Calculated properties

Within DFT (PBEsol), Na₂GeMoN₄ in I4̄, #82 (-1.6% uniaxial strain along [001]) (remark: without LO-TO splitting) is found to have a highest zone-center phonon of 960 cm⁻¹.
Within hybrid DFT (HSE06), the copper zinc tin sulfide Cu₂ZnSnS₄ in I4̄, #82 (-3% uniaxial strain along [001]) is found to have a computed smallest direct gap of 1.270 eV.
Within MACE-MPA-0 (machine-learned potential), Hf₂VPt intermetallic in Fm3̄m, #225 is found to have a volume of 17.9 Å³ per atom.
Within PET-OMAD-S+D3(BJ) (machine-learned potential), Ga₄NPAs₂ in I4̄, #82 is found to have a volume of 18.1 Å³ per atom.
Y₃Ru₂Zn intermetallic in P4/mmm, #123 was studied in GAM, where its density of states within about 0.2 eV of the Fermi level equals 0.752 states/eV per atom.
the barium hafnium zirconium oxide Ba₄Hf₃ZrO₁₂ in P4/mmm, #123 was studied in DFT (r2SCAN), where its density equals 7.752 g/cm³, its mean distance to the nearest neighbour equals 2.263 Å, its lattice constant a equals 4.184 Å, its lattice constant c equals 16.74 Å and its mean distance from the Zr site to its 4 nearest neighbours equals 2.092 Å.
Within r²SCAN+rVV10, TaZrCrRu intermetallic in P4mm, #99 (on the lattice of TaNbCrRu) is found to have a magnetic moment of 0.17 μB per atom.
D03 Mg₃Y was studied in DFT (PBEsol) (remark: without LO-TO splitting), where its highest zone-center phonon equals 246 cm⁻¹.